First-principles data

gaseous Sc(OMe), name: methoxoscandium
functional: ωB97M-V//ωB97X-D3(BJ)
Sc 3d weight in the excess-electron MO of the relaxed anion: 71 %
Sc 4s weight in the excess-electron MO of the relaxed anion: 7 %
proportion of the additional electron's orbital in the relaxed negative ion not described by the free atoms' occupied shells: 22 %
rms radius of the added electron's orbital at the anion equilibrium geometry: 1.4 angstrom

gaseous ScCl2I, name: dichloroiodoscandium
functional: ωB97M-V//ωB97X-D3(BJ)
Sc 3d weight in the excess-electron MO of the relaxed anion: 60 %
Sc 4s weight in the excess-electron MO of the relaxed anion: 21 %
proportion of the additional electron's orbital in the relaxed negative ion not described by the free atoms' occupied shells: 19 %
rms radius of the added electron's orbital at the anion equilibrium geometry: 1.5 angstrom

gaseous ScCl2(NEtMe), name: dichloro(ethylmethylamido)scandium
functional: ωB97M-V//ωB97X-D3(BJ)
Sc 3d weight in the excess-electron MO of the relaxed anion: 59 %
Sc 4s weight in the excess-electron MO of the relaxed anion: 27 %
proportion of the additional electron's orbital in the relaxed negative ion not described by the free atoms' occupied shells: 14 %
rms radius of the added electron's orbital at the anion equilibrium geometry: 1.7 angstrom

gaseous ScCl2(NCO), name: dichloro(isocyanato)scandium
functional: ωB97M-V//ωB97X-D3(BJ)
Sc 3d weight in the excess-electron MO of the relaxed anion: 58 %
Sc 4s weight in the excess-electron MO of the relaxed anion: 26 %
proportion of the additional electron's orbital in the relaxed negative ion not described by the free atoms' occupied shells: 17 %
rms radius of the added electron's orbital at the anion equilibrium geometry: 1.6 angstrom

gaseous ScCl2(SMe), name: dichloro(methanethiolato)scandium
functional: ωB97M-V//ωB97X-D3(BJ)
Sc 3d weight in the excess-electron MO of the relaxed anion: 60 %
Sc 4s weight in the excess-electron MO of the relaxed anion: 23 %
proportion of the additional electron's orbital in the relaxed negative ion not described by the free atoms' occupied shells: 17 %
rms radius of the added electron's orbital at the anion equilibrium geometry: 1.6 angstrom